Computed values

We ran GGA-PBEsol on the cesium rubidium manganese oxide Cs$_2$RbMnO$_4$ in Imm2 and found that its magnetic moment per atom is 0.25 μB per atom.
When Pb at the Sn position (site 2 of 2) in barium tin oxide Ba$_4$Sn$_3$O$_{10}$ in I4/mmm (1 in 6) is calculated with r²SCAN, the substitutional energy is 2.89 eV.
When Nb$_3$Si$_5$C$_8$ in P3m1 is calculated with r²SCAN, the enthalpy of formation is -0.04 eV/atom.
We ran r²SCAN on a neutral vacancy on the Cu sublattice in strontium calcium copper phosphide SrCaCu$_2$P$_2$ in P$\bar{3}$m1 (24-atom cell) and found that its near-Fermi-level density of states (DOS, window half-width ≈ 0.4 eV) is 0.165 states/eV per atom.
When a neutral vacancy on the Si sublattice in chromium manganese silicide Cr$_5$MnSi$_2$ in P$\bar{4}$m2 (32-atom cell) is calculated with r2SCAN+rVV10, the near-Fermi-level density of states (DOS, window half-width ≈ 0.4 eV) is 0.721 states/eV per atom.
We ran GGA-PBEsol on LiNbO3-type ULiO$_3$ and found that its maximum local spin moment is 0.846 μ_B.
We ran MS0 on a (110)-oriented film of calcium lanthanum sulfide CaLaS$_2$ (about 12 Å thick ({100} on the underlying cubic axes), with Sr for the outermost Ca) and found that its near-Fermi-level density of states (DOS, window half-width ≈ 0.2 eV) is 0.332 states/eV per atom.
When a neutral Nb-on-Al antisite (next to 3 Al, 12 Fe and 1 Nb) in NbFe8Al3 in P3m1 (36-atom cell) is calculated with GGA-PBEsol, the near-Fermi-level density of states (DOS, window half-width ≈ 0.4 eV) is 1.015 states/eV per atom, the spin polarisation near the Fermi level is -0.07 %, the net spin magnetic moment per cell is 29.08 μ_B and the maximum local spin moment is 1.634 μ_B.
We ran AM05 on the hafnium zirconium zinc oxide HfZr$_2$ZnO in Cmc2$_1$ and found that its computed band-gap energy is 0.00 eV.
When a neutral Ga vacancy in Ca2AuGa in Fm-3m (32-atom cell, from the pure elements) is calculated with r²SCAN, the formation enthalpy is 0.51 eV.
We ran HSE on a (100) film of Au2Ag3 (about 10 Å thick, with Cd for the outermost Ag) (remark: doubtful) and found that its near-Fermi-level density of states (DOS, window half-width ≈ 0.2 eV) is 0.276 states/eV per atom.
When Zn at the Pd position in Ca-Pd-Au compound CaPd$_2$Au$_4$ in I4/mmm (1 in 8) is calculated with r²SCAN, the substitutional energy is -0.57 eV.